Within LAK on r2SCAN geometries, an O atom (neighbours Ga at 1.86 Å (which has 4 O), Ga at 1.95 Å (5 O), In at 2.13 Å (4 O); 3.25 Å from the defect) at an O vacancy holding one H (charge 0; as H on metal; the missing O was bonded to 2 In and 2 Ga; nearest metals Ga at 2.0 Å, Ga at 2.0 Å, In at 2.5 Å, In at 2.5 Å and In at 3.5 Å) in non-crystalline In–Ga–Zn oxide with [In]:[Ga]:[Zn] = 2:3:1 (remark: a learned potential made the glass; this form is never the stable one in HSE06) is found to have a s-orbital spin population in the atom's PAW sphere of 0.006 electrons and a p-electron spin moment of the atom within its PAW sphere of 0.048 electrons.
a ferroelectric o-phase (Pca21) Hf0.5Zr0.5O2 (001) layer between two grounded Mo (110) contacts (8 cation planes thick, ordered alloy, bcc Mo strained to fit the film, abrupt single-domain model, polarization counted from cubic fluorite, with Zn in place of all the outermost cations and 1 O removed for each outermost cation at its top interface, polarized toward the top interface) was studied in RPBE on r2SCAN+rVV10 geometries (remark: not checked against measurements; the film became distorted at an interface), where its internal electric field along the film normal (positive along the polarization) equals 0.4 MV/cm.
A V_W-H_i pair in 2H-WSe2 in P63/mmc, No. 194 (2H polytype, experimental lattice constants, charge state +1) was studied in r2SCAN (remark: such values missed their lab check, which had only other elements; the ground state's spin is unsure), where its ΔE_B(Se 3d) w.r.t. perfect bulk (initial-state approx., 1 atom, 0.6 Å from defect center) equals 0.78 eV, its mean initial-state W 4f binding energy shift of 2 atoms at 2.6 Å from the defect centre, relative to the pristine crystal equals 0.63 eV, its ΔE_B(Se 3d) w.r.t. perfect bulk (initial-state approx., 1 atom, 2.8 Å from defect center) equals 0.34 eV, its mean initial-state Se 3d binding energy shift of 2 atoms at 2.9 Å from the defect centre, relative to the pristine crystal equals -0.07 eV, its ΔE_B(Se 3d) w.r.t. perfect bulk (initial-state approx., 1 atom, 3.3 Å from defect center) equals 0.47 eV and its mean initial-state Se 3d binding energy shift of 2 atoms at 3.7 Å from the defect centre, relative to the pristine crystal equals 0.40 eV.
Within r2SCAN with half a core hole, an O atom (neighbours Ga at 1.89 Å (which has 4 O), Zn at 1.93 Å (3 O), Ga at 1.96 Å (5 O); 2.99 Å from the defect) at an O vacancy (charge 0; the missing O was bonded to 2 Ga and 1 Zn; nearest metals Ga at 1.5 Å, Ga at 1.6 Å, Zn at 1.9 Å, Ga at 3.5 Å and Zn at 3.5 Å) in non-crystalline In–Ga–Zn oxide with [In]:[Ga]:[Zn] = 1:3:2 (spectral broadening 1 eV, measured ZnO peak used as the energy calibration standard) (remark: not checked against measurements; a learned potential made the glass) is found to have an O K-edge absorption cross section at the 1st of 5 peaks of 0.35 Mb, a cross section at the 2nd of 5 maxima in the O K-edge NEXAFS of 1.18 Mb, an O K-edge XAS peak height (absolute cross section, 3rd of 5 peaks) of 1.27 Mb, an O K-edge XAS intensity at the top of peak 4 of 5 (as a cross section) of 0.95 Mb and an O K-edge XAS intensity at the top of peak 5 of 5 (as a cross section) of 0.51 Mb.
Within PBEsol, the band of the antisymmetric Hf-O stretch of O bonded to three Hf (mixed with the Hf-F stretch of F bonded to Hf; one mode per cell) on amorphous HfO2 surface with 6.7 fluorine atoms per square nanometer (cell area 1.2 nm²) (remark: one small patch, and a learned potential made the glass) is found to have an average bond length for the stretching mode of 2.012 angstrom.
Within PBEsol, the ledge along [011] on the (100)-oriented surface of Co in Fm-3m, No. 225 (stepped (11 -1 1) face without reconstruction, monolayer steps, 13.5 Å terrace width, mean of the 8-coordinate Co atoms counting bonds up to 2.94 Å) is found to have an outward relaxation perpendicular to the vicinal surface relative to the bulk-terminated position of -0.05 angstrom, an average change from bulk in the lengths of bonds to neighboring atoms of -1.0 %, an occupied d-band center relative to the Fermi level of -2.08 eV and a local magnetic moment of 1.81 μ_B.
Within RPBE//rev-vdW-DF2, MoOCl3* → MoCl3* + O* on Mo(110) precovered with 10.7 NH/nm² (surface cell area 1.12 nm²) (remark: the layer rearranges into a higher form than its reference, and a lower one may exist; further bonds break past the saddle) is found to have an energy of the activated complex relative to the reactant in the gas phase of 0.65 eV and an E_TS(covered) − E_TS(clean), both relative to the gas phase of 3.37 eV.
Within PBEsol on HSE06 geometries, Co_Ti in rutile TiO2 in P42/mnm, No. 136 (charge -1, spin 2, about D2h symmetry, nucleus: Ti with 6 O at 1.94 to 1.99 Å, 3.55 Å from the atom with the most spin, mean of 4 alike) (remark: not checked against measurements; the ground state is unsure) is found to have a ⁴⁷Ti QCC of -17.1 MHz.
rock salt AlN with Zn on 12.5% of the cation sites and Sn on 12.5% of the cation sites (stress-free, one quasi-random Al36Zn6Sn6N48 cell) was studied in r2SCAN+rVV10, where its ECN of Al equals 5.8, its mean interatomic distance from Al to its bonded neighbors equals 2.045 angstrom, its ECN of Sn equals 5.9, its mean interatomic distance from Sn to its bonded neighbors equals 2.132 angstrom, its ECN of Zn equals 5.8 and its mean interatomic distance from Zn to its bonded neighbors equals 2.149 angstrom.
the second transition state in the aqueous cleavage of the Y-O bond of Y(OH)2(H2O)-OSi(OH)3 (a cluster model of Y silicate) by HF (3 further explicit waters, etchant at 1 mol/L, a path on which the metal first binds the new group; at this point: Y-O breaks) was studied in B3LYP-D4/C-PCM, where its d(Y–O) for the bond to the leaving group equals 3.193 angstrom and its modulus of the imaginary frequency ω_i equals 87 cm⁻¹.
Pt_Si in nickel silicide NiSi2 in Fm-3m, No. 225 (chemical-potential range limited by precipitation of the pure elements or by vacancies forming spontaneously, without other compounds as competing phases) was studied in PBEsol on r2SCAN geometries (remark: not checked against measurements; may not be converged with the cell's size), where its heat of solution of bulk platinum at the Ni-rich limit equals -1.66 eV and its heat of solution of bulk platinum at the Si-rich limit equals -0.98 eV.
Within r2SCAN+rVV10, the band of the Si-N stretch of NH2 bonded to Hf and Si (4 modes per cell) at the reacting site before the step N-HfCl(NH2)2* + NH3 → N-Hf(NH2)3* + HCl (earlier: HfCl4 binds at N-H and loses Cl as HCl, then NH3 replaces the grafted group's Cl with NH2, releasing HCl (twice)) on β-Si3N4(0001) (NH2: 6.0 nm⁻², NH: 6.0 nm⁻²) (cell area 1.5 nm²) is found to have an average bond length for the stretching mode of 1.759 angstrom and a longitudinal Cartesian force constant between the bonded atoms of 16.4 eV/Å².
Within r2SCAN, BAs in F-43m (in uniaxial strain normal to (110), lateral lattice held) is found to have an interatomic distance of the most elongated B-As neighbor pair at 0% strain in tension of 2.072 angstrom, an interatomic distance of the most elongated B-As neighbor pair at 1.2% strain in tension of 2.086 angstrom, an interatomic distance of the most elongated B-As neighbor pair at 3% strain in tension of 2.108 angstrom, an interatomic distance of the most elongated B-As neighbor pair at 6% strain in tension of 2.146 angstrom, an interatomic distance of the most elongated B-As neighbor pair at 9% strain in tension of 2.187 angstrom and an interatomic distance of the most elongated B-As neighbor pair at 12% strain in tension of 2.227 angstrom.
Within RPBE on r2SCAN geometries, dissolved Co in TiSi in Pnma (rich limits set by the pure elements or spontaneous vacancies, ignoring other compounds) (remark: not checked against measurements) is found to have an equilibrium activation energy for diffusion by the interstitial mechanism, relative to its most stable site (Ti-rich limit) of 3.69 eV and an equilibrium activation energy for diffusion by the interstitial mechanism, relative to its most stable site (Si-rich limit) of 2.50 eV.
Within ωB97M-V//ωB97X-D3(BJ), the gas-phase protolysis Ti(CH3)Cl3 + (CH3)2NNH2 → Ti(CH3N(CH3)NH)(CH3)Cl2 + HCl is found to have an Eckart tunnelling correction κ for the highest-energy TS at 100 °C of 1, an Eckart tunnelling correction κ for the highest-energy TS at 200 °C of 1, an Eckart tunnelling correction κ for the highest-energy TS at 300 °C of 1 and an Eckart tunnelling correction κ for the highest-energy TS at 400 °C of 1.
Within r2SCAN+rVV10, the etch step (*Si)2SiBr2 + HF(g) → (*Si)SiBr2F + *SiH (HF breaking the Si-Si back bond; once the site has reacted with 1 Br2) on dimerized Si(100)-(2×1) with one terminal Si-Br bond per dimer atom (1.18 nm² surface cell) (remark: includes the strain of a crowded layer; one ligand starts as a bridge to another atom) is found to have a ΔZPE‡ (relative to the adsorbed state) of -0.10 eV, a zero-point energy difference, transition state minus isolated reactants of -0.06 eV, a ZPE(adsorbed reactant state) − ZPE(separated reactants) of 0.04 eV and a ZPE correction to the reaction energy (separated reactants → product) of 0.05 eV.
Within LC-ωPBE-D3(BJ)/SMD//B3LYP-D4, the HF2⁻-mediated cleavage of the Si(CH3)2-O Si-O bond in ring Si(CH3)2O(SiH2O) (low-k organosilicate cluster model), in water (plus 3 explicit H2O, etchant conc. 1 M, proceeding associatively) (remark: this method missed its lab check) is found to have an activation free energy at 25 °C (largest rise from the reactants or any earlier minimum) of 40.1 kJ mol⁻¹ and a log10 of the Eyring rate constant per bond (s⁻¹) at 25 °C and 1 M etchant of 5.8.
the reaction Ta(NH3)Cp2* → TaCp2* + NH3* on N-terminated ε-TaN(10-11) was studied in harmonic transition-state theory on rev-vdW-DF2 (remark: this method missed its lab check on barriers), where its log10 of the forward rate coefficient in s⁻¹ at 200 °C equals 6.2, its log10 of the forward rate coefficient in s⁻¹ at 300 °C equals 7.6, its log10 of the forward rate coefficient in s⁻¹ at 400 °C equals 8.7 and its log10 of the reverse rate constant in s⁻¹ at 300 °C, per site at unit coverages equals -2.2.
An N atom (in NH2; bonded to 2 H, and to 2 Al of the surface; one of 2 alike) of the adsorbed product of the step N2H4 → NH2* + NH2* (N2H4 dissociates at its N-N bond) on clean (111) surface of aluminum (at a coverage of 0.91/nm²) was studied in r2SCAN ΔSCF on r2SCAN+rVV10 geometries (remark: not checked against measurements; the product may have lower forms), where its N 1s CLS (reference: N bonded to 2 H and N in N2H4 gas, adsorbate-free surface WF added) equals -3.02 eV, its initial-state contribution to the N 1s core-level shift relative to N bonded to 2 H and N in gas-phase N2H4 (work function of the adsorbate-free surface added) equals 0.69 eV and its screening contribution to the N 1s binding energy shift with respect to N bound to 2 H and N in gaseous N2H4 (adsorbate-free surface work function added) equals -3.71 eV.
hydroxylated bixbyite Y2O3(111) (3.1 bridging OH/nm²) after adsorption of 0.5 HCl/nm² (1.94 nm² surface cell) was studied in HSE06//r2SCAN+rVV10, where its valence band edge of the top half of the slab, referenced to the vacuum level equals -6.11 eV and its E_CBM − E_vac for the slab's top half equals -1.11 eV.
Within DD-r2SCAN, a Zr_Si-V_Si pair in alpha-quartz SiO2 in P3221, No. 154 (μ_tot(q = +1) = 1 μB, μ_tot(q = 0) = 0 μB) is found to have an offset ΔQ of the potential energy curve minima for charge states +1 and 0 of 4.56 amu^½ Å and a largest atom displacement on changing charge state, +1/0 of 0.29 angstrom.
Within r2SCAN+rVV10, NF3 adsorbed on bare MgO(100) (coverage 0.71 per nm², intact) (remark: at best metastable, as a reacted form is lower in r2SCAN+rVV10) is found to have a shortest interfacial N-Mg bond, adsorbate N to substrate Mg of 2.49 angstrom and a largest-magnitude change in F-N bond length on adsorption (signed) of -0.005 angstrom.
Within r2SCAN, a regular O atom near the interface of SiO2 on 4H-SiC(1-100) (1.1 Å into the amorphous SiO2 from interface 1, total charge +1, reaction: H in a bond of the channel → H on the interface's O) (remark: one path at one site in one model; not checked against measurements) is found to have an E_TS − E_IS of 1.20 eV, a reverse reaction barrier of 1.94 eV and an E_FS − E_IS of -0.74 eV.
a 6-atom indium nucleus on the clean GaAs(110) surface (best structure from the search, no reaction with the substrate) was studied in rev-vdW-DF2 (remark: the same calculation in r2SCAN+rVV10 missed its lab check; a larger cell may hold a lower, longer shape; a cluster changed between flat and heaped in this method; the flat form isn't level), where its detachment energy of one atom to an isolated adatom equals 0.60 eV.
Within transition-state theory on HSE06//r2SCAN+rVV10, a single In adatom on clean GaN(10-10) (remark: the same calculation in r2SCAN+rVV10 missed its lab check on barriers; the prefactor is assumed, and may be tenfold off) is found to have a hopping rate per path in the second easiest direction at 25 °C of 0.035 s⁻¹, a hopping rate per path in the second easiest direction at 100 °C of 32 s⁻¹, a hopping rate per path in the second easiest direction at 250 °C of 82000 s⁻¹ and a hopping rate per path in the second easiest direction at 400 °C of 6.8e+06 s⁻¹.
Within optB86b-vdW on r2SCAN geometries, Mo_Au in Au-Al compound AuAl2 in Fm-3m, No. 225 (chemical-potential range limited by precipitation of the pure elements or by vacancies forming spontaneously, without other compounds as competing phases) (remark: not checked against measurements) is found to have a heat of solution of bulk molybdenum at the Au-rich limit of 2.92 eV and a heat of solution of bulk molybdenum at the Al-rich limit of 1.59 eV.
Within r2SCAN, a Ga atom (bonded to 4 O; 3.48 Å from the defect) at interstitial H (charge -1; as H on metal; nearest metals Ga at 1.5 Å, In at 2.5 Å, Ga at 2.8 Å, Ga at 2.9 Å and Ga at 3.2 Å) in a-InGaO (In:Ga = 1:5) (remark: not checked against measurements; a learned potential made the glass; usually not the lowest form at this charge; without the cell's charged background, about 0.2 eV higher per unit of positive charge; with the core hole its sign may differ) is found to have an initial-state Ga 1s core-level shift (CLS) from the mean Ga binding energy in the defect-free film of 0.39 eV and an initial-state Ga 1s core-level binding energy shift relative to the same atom in the defect-free structure of 0.02 eV.
Within B3LYP-D4/C-PCM, the first transition state in the aqueous oxidation of the Si-Si bond of SiH(OSiH3)(SiH3)-SiH3 (a cluster model of silicon's native oxide) by H2O2 with HF (3 further explicit waters, etchant at 1 mol/L, its parts already together, multistep oxidation; at this point: Si-O forms and 2 H transfers) is found to have a Si–Si_LG distance (LG: leaving group) of 2.354 angstrom, a modulus of the imaginary frequency ω_i of 543 cm⁻¹, an interatomic distance r(Si-O) for the developing bond of 2.087 angstrom and an entering group–reaction centre–leaving group angle of 90 °.
A surface O atom (bonded to Mo of the adsorbate; 0.6 Å above the adsorbate-free surface's top heavy atom) beside intact adsorbed MoF6 on hydroxylated wurtzite ZnO(0001), with 5.6 bridging OH per nm² (coverage 0.92 per nm²) was studied in r2SCAN+rVV10 (remark: the slab has an unscreened polarization field; partly dissociated, with a bond stretched by over 18%; a bond of the surface opens), where its r(O_surf–Mo_ads) equals 1.71 angstrom.
An O atom (neighbours Ga at 1.87 Å (which has 4 O), Zn at 1.96 Å (4 O), Zn at 2.03 Å (4 O), Zn at 2.12 Å (4 O); 2.69 Å from the defect) at an O vacancy (charge +2; the missing O was bonded to 1 Ga and 2 Zn; nearest metals Zn at 2.3 Å, Zn at 2.6 Å, Ga at 2.9 Å, Zn at 3.1 Å and Zn at 3.1 Å) in a-GaZnO (Ga:Zn = 1:2) (spectral broadening 1 eV, measured ZnO peak used as the energy calibration standard) was studied in r2SCAN with a full core hole (remark: not checked against measurements; a learned potential made the glass), where its O K-edge absorption cross section at the 1st of 2 peaks equals 1.30 Mb and its cross section at the 2nd of 2 maxima in the O K-edge NEXAFS equals 0.37 Mb.
Rh_Ba in rhombohedral BaTiO3 was studied in HSE06 (remark: less sure for a partly filled d or f shell; the host's gap is unsure), where its (3+/2+) thermodynamic transition level above the valence band edge equals 0.46 eV, its (3+/2+) thermodynamic transition level below the conduction band edge equals 3.70 eV, its (2+/1+) thermodynamic transition level above the valence band edge equals 0.92 eV, its (2+/1+) thermodynamic transition level below the conduction band edge equals 3.23 eV, its (1+/0) thermodynamic transition level above the valence band edge equals 2.38 eV and its (1+/0) thermodynamic transition level below the conduction band edge equals 1.78 eV.
the 1e⁻/1H⁺ reduction of [TiCl(OH)(H2O)4]²⁺ to [TiCl(H2O)5]²⁺ in water was studied in ωB97M-V/SMD//B3LYP-D4 with 12 explicit outer waters (remark: the method's mean absolute error on like measurements is 0.19 V), where its standard reduction potential E° versus the standard hydrogen electrode equals 0.39 V.